Computed values

With DFT-HSE06, we obtain for ZnMn3F8 (space group C222) a narrowing of the HSE06 gap on aligning the spins of 0.62 eV and a HSE06 gap with parallel spins of 3.87 eV.
Calculations on tetragonal CsAu2P (space group I41/amd) with r2SCAN+rVV10 yield a magnetic moment of 0.00 μB per atom.
Calculations on orthorhombic Y12Ni2Cu2Zn3 (space group Immm) with r2SCAN+rVV10 yield a formation energy of -0.21 eV per atom.
Calculations on InTaS2 (space group P63/mmc) with DFT-r2SCAN yield a density of 7.13 g/cm³, an energy above competing phases of -31 meV/atom, a cohesive energy of 5.07 eV/atom and a states at Fermi level of 0.35 per eV per atom.
Calculations on orthorhombic manganous oxide (space group Amm2) with r2SCAN+U yield a largest atomic moment of 4.18 μB, a magnetisation of 0.00 T and a lead of parallel spins over the best other order of -141 meV per magnetic atom. Experiment gives MnO (phase not stated) an ordered moment of 4.58 μB (for Mn, type-II antiferromagnetic phase).
With r2SCAN with independent particles and HSE06's gap, where absorption reaches 1 per μm, we obtain for monoclinic La2Hf4O11 (space group Cm) (gap: HSE06, wavelength: 589, thickness: 500) (remark: by direct transitions alone, 0.25 eV above the indirect gap) a photon energy at which absorption reaches 1 per μm of 5.98 eV.
With DFT-PBE, we obtain for monoclinic NaB2F7 (space group C2/c) a theoretical least direct gap of 7.97 eV.
With DFT-r2SCAN, we obtain for Ba2LaSbO6 (space group R-3) a formation energy of -2.87 eV per atom.